Within r²SCAN+rVV10, NaBaBiB₂O₆ [#2] is found to have a CB to CB+1 separation ΔE at the CBM k-point of 0.62 eV, a minimum VB1–VB2 splitting over states near the VBM of 0.01 eV, a hole effective mass in the lightest direction of 4.60 m0, a maximum eigenvalue of the hole effective-mass tensor of 18.22 m0, a splitting between the spin-up and spin-down valence band maxima of 0.00 eV and a splitting between the top two valence bands at the VBM of 0.09 eV.
potassium tin oxide (K₂Sn₂O₃) [#134] was studied in the study of doping limits (r²SCAN, against HSE06's band edges), where its p-type doping limit relative to the valence band maximum equals -0.74 eV and its E_CBM − E_pin for n-type doping equals 0.00 eV.
La₆Cs₃Sb₃TeS₅ [#157] was studied in r²SCAN+rVV10, where its net magnetization equals 0.0 μ_B/atom.
The (20-1) surface of Bi4Te5S [Cm] was studied in r²SCAN+rVV10, where its E_surf equals 0.4 J/m2.
Within HSE06, as a correction to r²SCAN+rVV10, a (0001) slab of Ga₂O₃ (gallium oxide) [#164] (remark: the crystal distorts in a learned potential) is found to have an ionisation energy calculated with HSE06 of 9.61 eV and an electron affinity χ calculated with HSE06 of 7.67 eV. When Ga2O3 (C2/m) is measured, the electron affinity is 4 eV.
magnesium mercury tin telluride (Mg₁₁Hg₄SnTe₁₆) [#121] was studied in HSEsol, where its theoretical fundamental gap including spin–orbit effects equals 0.83 eV, its density equals 4.94 g/cc and its E_compound − E_competing phases equals 41 meV/atom.
HgIn2S4 [Fd-3m] was studied in r²SCAN+rVV10, where its hydrogenic acceptor level depth EA − EV equals 68.7 meV, its effective acceptor Bohr radius aA equals 6.1 Å, its hydrogenic donor binding energy equals 4.6 meV, its aB* of a hydrogen-like donor equals 90.7 Å and its static relative permittivity εr screening a point charge equals 17.2.
A (3 1 0) slab of intermetallic YHf₂Re₆ [#63] was studied in DFT-r2SCAN, where its E_surf equals 2.7 J/m2.
Ga₂ZnGeAsP₃ [#19] was studied in DFT-r2SCAN, where its modulus of rigidity equals 54 GPa and its E-modulus equals 133 GPa.
sodium lithium copper arsenide (NaLi₄CuAs₂) [#186] was studied in DFT-r2SCAN, where its theoretical VBM–CBM gap equals 0.4 eV.
A (0 0 1) slab of Ba₃SiO₄ [#140] was studied in DFT-r2SCAN, where its E_surf equals 0.3 J/m2.
Within DFT-r2SCAN, Zn₂MgGe₆As₈ [#212] is found to have a mean atomic volume of 23 Å3/atom.